Computed values

According to r2SCAN, EuK3O8V2 in P2_1/m has a per-axis rms displacement of K atoms from equilibrium at 0 K of 0.063 Å, a per-axis rms displacement of Eu atoms from equilibrium at 0 K of 0.035 Å, a per-axis rms displacement of V atoms from equilibrium at 0 K of 0.040 Å and a per-axis rms displacement of O atoms from equilibrium at 0 K of 0.070 Å.